monoclinic ordered PtTe0.5Se1.5 (#12)
functional: HSE06 + spin-orbit coupling
Seebeck coeff. (intrinsic, 2nd most conductive direction, 300 K): -222 uV/K

monoclinic Sr2Zr3O8 (#12), Ni(Zr), 4h site at (0, 0.26, 0.5), under the most favorable growth conditions for the defect
functional: r2SCAN with HSE06 band edges
remark: further charges may be stable
defect formation energy at mid-gap: 0.88 eV

CdSb (Pbca)
functional: MS2
E_f: -0.01 eV atom⁻¹
experiment: formation enthalpy -14.4 kJ/mol (298 K)

monoclinic Y3Ir2Si4 (#12)
functional: DFT-r2SCAN
electric field gradient Vzz at Ir: 16.4 ×10²¹ V/m²
ηQ(Ir): 0.65
absolute value of eQV_zz/h at the iridium nucleus: 324 MHz
frequency of the uppermost Ir NQR line: 173 MHz

rhombohedral K4RhIr3S8 (#166)
functional: DFT-r2SCAN
electric field gradient Vzz at Ir: 10.0 ×10²¹ V/m²
ηQ(Ir): 0.18
absolute value of eQV_zz/h at the iridium nucleus: 198 MHz
frequency of the uppermost Ir NQR line: 99.5 MHz

BiOI/HfNI vdW heterojunction
functional: r2SCAN+rVV10 with HSE06 band edges
remark: unreliable, as it has next to no gap; this method failed a lab check: barrier for holes
valence-band offset (HfNI minus BiOI): 1.553 eV

CaSn2F6 (P-1), interstitial H
functional: r2SCAN+rVV10 with HSE06 band edges
spectral width of the emission at T = 300 K (h⁺ capture, initial q = -1): 0.63 eV

BaSn2S5 (Pccn)
functional: r2SCAN + spin-orbit coupling
intrinsic σ/τ along the a axis at 900 K: 3.2e-05 ×10¹⁸ per Ω m s
σb/τ (undoped, 900 K): 3.8e-05 ×10¹⁸ per Ω m s
intrinsic σ/τ along c at 900 K: 1.3e-05 ×10¹⁸ per Ω m s